Compound & Symmetry & Case & Theory & Remark & Result \\
\hline
an extra Ge atom in amorphous Ni50Zr50 & - & relaxed from the largest voids, mean over sites & PBEsol on r2SCAN geometries & not checked against measurements; a learned potential made the glass & dissolution energy relative to bulk Ge -0.96 eV \\
iridium monosilicide (IrSi) & Pnma & point defect Sn_Si, element-rich limits at μi = μi(pure element) or where a vacancy formation energy reaches zero, other compounds neglected & RPBE on r2SCAN geometries & not checked against measurements & dissolution energy of Sn from bulk Sn (Ir-rich) 0.10 eV; dissolution energy of Sn from bulk Sn (Si-rich) 1.43 eV \\
Mo2C & Pbcn & Zn on Mo's site, rich limits set by the pure elements or spontaneous vacancies, ignoring other compounds & optB86b-vdW on r2SCAN geometries & not checked against measurements & dissolution energy of Zn from bulk Zn (Mo-rich) 1.67 eV; dissolution energy of Zn from bulk Zn (C-rich) 1.39 eV \\
Ni3Si & Pm-3m & interstitial Cl, most stable site, Cl next to 6 Ni, Cl taken from HCl with release of H2 & r²SCAN & not checked against measurements; the small cell strains the interstitial, raising its energy & solution energy without ZPE correction 7.54 eV; ZPE-corrected solution energy 7.57 eV \\
vanadium aluminum carbide (V2AlC) & P63/mmc & chlorine trapped by the aluminum vacancy, Cl coordinated by 3 V, vacancy formation energy included, Cl referenced to Cl2 gas and removed Al to elemental Al & r2SCAN+rVV10 on rescaled r2SCAN geometries & not checked against measurements & solution energy without ZPE correction 2.36 eV; ZPE-corrected solution energy (ZPE from r2SCAN) 2.40 eV \\
niobium trialuminide (NbAl3) & I4/mmm & point defect Sn_Al, lowest-energy inequivalent site & PBEsol on r2SCAN geometries & not checked against measurements & defect formation energy of dissolved Sn, chemical potentials fixed by bulk Sn and bulk Al 0.74 eV \\
ruthenium aluminide (RuAl) & Pm-3m & bromine trapped by the aluminum vacancy, Br coordination: 8 Ru + 6 Al, vacancy E_f included, Br ref.: HBr with H2 evolved, Al ref.: pure element & RPBE on rescaled r2SCAN geometries & not checked against measurements & solution energy without ZPE correction 4.97 eV; ZPE-corrected solution energy (ZPE from r2SCAN) 4.97 eV \\
TiSi2 & Cmcm & Ir on Ti's site, rich limits set by the pure elements or spontaneous vacancies, ignoring other compounds & r²SCAN & not checked against measurements & dissolution energy of Ir from bulk Ir (Ti-rich) 2.20 eV; dissolution energy of Ir from bulk Ir (Si-rich) 0.79 eV \\
ZrSi2 & Cmcm & Mg on Zr's site & r²SCAN & not checked against measurements & defect formation energy of dissolved Mg, chemical potentials fixed by bulk Mg and bulk Zr 2.85 eV \\
dinickel silicide (Ni2Si) & Pnma & point defect La_Si, element-rich limits at μi = μi(pure element) or where a vacancy formation energy reaches zero, other compounds neglected & optB86b-vdW on r2SCAN geometries & not checked against measurements & dissolution energy of La from bulk La (Ni-rich) 1.52 eV; dissolution energy of La from bulk La (Si-rich) 3.13 eV \\
TaC & Fm-3m & interstitial Re & PBEsol on r2SCAN geometries & not checked against measurements & dissolution energy of Re, referenced to bulk Re 10.75 eV \\
Ta & Im-3m & interstitial Br, most stable site, Br next to 6 Ta, Br taken from HBr with release of H2 & PBEsol on rescaled r2SCAN geometries & not checked against measurements & solution energy without ZPE correction 4.37 eV; ZPE-corrected solution energy (ZPE from r2SCAN) 4.39 eV \\